When Sr6La2Al4O15 in C2, No. 5 is calculated with HSE06, the ΔH_f is -3.1 eV/atom.

When ZnFe2O4 (Fd-3m) is measured, the formation enthalpy is -281.7 kcal/mol (298 K). When spinel ZFO is calculated with r²SCAN+U, the ΔH_f is -1.7 eV/atom.

When MgGa(CN2)2(OH) in Cc, No. 9 is calculated with r²SCANh, the ΔH_f is -0.6 eV/atom.

When Zr2NbVZn in I4mm, No. 107 is calculated with PBEsol, the ΔH_f is -0.1 eV/atom.

When Ca2AlVO6 in P21/c, No. 14 is calculated with r²SCAN+U, the ΔH_f is -3.1 eV/atom.

We ran HSE06 on Nb3Sb3O13 in Cm, No. 8 and found that its ΔH_f is -2.1 eV/atom.

When Ga2PSe in P-3m1, No. 164 is calculated with r²SCAN+rVV10, the ΔH_f is -0.6 eV/atom.

When MgAl3SiP5 in P21 is calculated with r2SCAN, the ΔH_f is -0.6 eV/atom.

We ran r2SCAN on B2 FeCo in Pm-3m, No. 221 and found that its ΔH_f is -0.2 eV/atom.

When TaVN2 in P-6m2, No. 187 is calculated with r2SCAN, the ΔH_f is -1.3 eV/atom.

Measurements on Ni3Sb (δ, Pmmn) find a formation enthalpy of -75.3 kJ/mol. When Ni3Sb in Pm-3m, No. 221 is calculated with r2SCAN, the ΔH_f is -0.1 eV/atom.

When K2In2BiSb in C2/m, No. 12 is calculated with r²SCAN+rVV10, the ΔH_f is -0.5 eV/atom.

When ScTiCoNiAs2 in R3m, No. 160 is calculated with r2SCAN, the ΔH_f is -0.9 eV/atom.

When ScSiSe3 in R-3, No. 148 is calculated with r²SCAN+rVV10, the ΔH_f is -1.2 eV/atom.

We ran r2SCAN on AgPd2Al5O8(OH)2 in P2/m, No. 10 and found that its ΔH_f is -2.3 eV/atom.

When K2Pt3SnS6 in R-3m, No. 166 is calculated with optB86b-vdW, the ΔH_f is -0.7 eV/atom.